Calculated properties

| formula | symmetry | method | electron occupation of the 5d subshell per iridium atom | iridium 5d band centre (filled states only, Fermi level at zero) [eV] | electron occupation of the 3d subshell per zinc atom | zinc 3d band centre (filled states only, Fermi level at zero) [eV] |
|---|---|---|---|---|---|---|
| intermetallic Mg4IrZn2 | R-3m, no. 166 | r2SCAN | 8.7 | -2.49 | 10 | -7.69 |